Calculated properties

According to DFT-PBEsol, a neutral Pd vacancy in BaPdSb2 (P21/m) (32-atom cell, from the pure elements) has an E_f of 1.43 eV. According to DFT-r2SCAN, a neutral Nb vacancy (site 4 of 4) in Nb15In (Pm-3m) (32-atom cell) has a density of electronic states g(E) within roughly 0.4 eV on either side of the Fermi level of 1.064 states/eV per atom.